the gas-phase reaction Si2H6 → SiH4 + SiH2
functional: transition-state theory on PBE0-D3(BJ)//ωB97M-V with Lindemann falloff
remark: the same calculation in ωB97M-V missed its lab check on main-group rates; the saddle lies below the separated products
log10 of an upper bound on the rate constant in s⁻¹ (300 °C, in 100 Pa of N2): -5.9